First-principles data

compound  case  functional  remark  q_O (IAO, ground state) [e]
HfO2/SiO2 on Si(001) (model 2)  O atom (bonded to 2 Si at 1.62 to 1.70 Å with an angle of 129°; 3.3 Å from the defect's centre; 1.1 Å into the amorphous SiO2 from the Si/SiO2 interface at the channel's lower face) at a Si dangling bond (backed by three Si) (charge -1; 0.3 Å into the Si from the Si/SiO2 interface at the channel's lower face) in a stack  hybrid DFT (HSE06)  one small model of the interface  -0.90
model 2 of the SiO2/Si(001) interface  O atom (bonded to 2 Si at 1.66 to 1.69 Å with an angle of 137°; 1.7 Å from the defect's centre; 1.3 Å into the Si from the interface) at a Si dangling bond (backed by two O and one Si) (charge +1; at the interface) in a stack  hybrid DFT (HSE06)  one small model of the interface; the defect has rebonded away from its first site  -0.89
(100)-oriented orthorhombic Hf0.5Zr0.5O2 on amorphous SiO2  O atom (bonded to 2 Zr at 2.02 to 2.11 Å and 1 Hf at 2.13 Å; 3.2 Å from the defect's centre; 1.9 Å into the orthorhombic Hf0.5Zr0.5O2 from the interface) at an O vacancy (charge -2; 0.3 Å into the orthorhombic Hf0.5Zr0.5O2 from the interface) in a stack  hybrid DFT (HSE06)  one small model of the interface; the alloy is an ordered stand-in  -0.75
monoclinic HfO2(001) on amorphous SiO2  O atom (bonded to 1 Si at 1.57 Å and 1 Hf at 1.95 Å with an angle of 165°; 2.6 Å from the defect's centre; 0.7 Å into the amorphous SiO2 from the interface) at an O vacancy (charge -2; 1.8 Å into the monoclinic HfO2 from the interface) in a stack  hybrid DFT (HSE06)  one small model of the interface  -0.83
all-amorphous HfO2-on-InGaZnO4 stack  O atom (bonded to 1 H at 0.99 Å, 1 Zn at 1.99 Å and 1 Hf at 2.10 Å; bonded to the added H; 0.7 Å into the amorphous InGaZnO4 from the interface) at an O vacancy with added H (charge +3; 0.2 Å into the amorphous InGaZnO4 from the interface) in a stack  hybrid DFT (HSE06)  one small model of the interface; includes a wider rearrangement of the stack; atoms move off their sites; the passivant doesn't stay bonded at the defect  -0.93
all-amorphous La2O3-on-HfO2 stack  O atom (bonded to 3 Hf at 2.04 to 2.21 Å; 5.4 Å into the amorphous HfO2 from the interface) in a stack  hybrid DFT (HSE06)  one small model of the interface  -0.77
all-amorphous HfO2-on-InGaZn4O7 stack  O atom (bonded to 3 Zn at 1.95 to 2.13 Å and 1 In at 2.18 Å; 5.5 Å into the amorphous InGaZn4O7 from the interface) in a stack  hybrid DFT (HSE06)  one small model of the interface  -1.23
all-amorphous ZrO2-on-Al2O3 stack  O atom (bonded to 1 Al at 1.86 Å and 2 Zr at 2.05 to 2.13 Å; 2.9 Å from the defect's centre; 1.6 Å into the amorphous ZrO2 from the interface) at an O vacancy (charge +1; spin moment 1 μB; 3.1 Å into the amorphous ZrO2 from the interface) in a stack  hybrid DFT (HSE06)  one small model of the interface; includes a wider rearrangement of the stack  -0.83
SiO2/Si0.5Ge0.5(001) stack with the Si0.5Ge0.5 coherently strained to silicon  O atom (bonded to 2 Si at 1.59 to 1.65 Å with an angle of 163°; 1.6 Å from the defect's centre; 0.4 Å into the amorphous SiO2 from the interface) at a Si dangling bond (backed by one Ge, one O and one Si) (charge +1; 1.0 Å into the Si0.5Ge0.5 from the interface) in a stack  hybrid DFT (HSE06)  one small model of the interface; the alloy is an ordered stand-in  -0.86
SiO2/Si0.75Ge0.25(001) stack with the Si0.75Ge0.25 coherently strained to silicon  O atom (bonded to 2 Si at 1.64 to 1.65 Å with an angle of 141°; 0.3 Å into the Si0.75Ge0.25 from the interface) in a stack  hybrid DFT (HSE06)  one small model of the interface; the alloy is an ordered stand-in  -0.88
amorphous Al2O3 on amorphous InGaZnO4  O atom (bonded to 1 Ga at 1.92 Å, 1 Zn at 2.10 Å and 2 In at 2.15 to 2.29 Å; 6.9 Å into the amorphous InGaZnO4 from the interface) in a stack  hybrid DFT (HSE06)  one small model of the interface  -0.92
all-amorphous Al2O3-on-InGaZn4O7 stack  O atom (bonded to 1 H at 0.98 Å and 2 Zn at 1.93 to 1.97 Å; bonded to the added H; 1.2 Å into the amorphous InGaZn4O7 from the interface) at Si on Zn's site with added H (charge +1; 2.6 Å into the amorphous InGaZn4O7 from the interface) in a stack  hybrid DFT (HSE06)  one small model of the interface; includes a wider rearrangement of the stack  -1.08
all-amorphous Y2O3-on-SiO2 stack  O atom (bonded to 2 Si at 1.61 to 1.63 Å with an angle of 121°; 5.8 Å into the amorphous SiO2 from the interface) in a stack  hybrid DFT (HSE06)  one small model of the interface  -0.92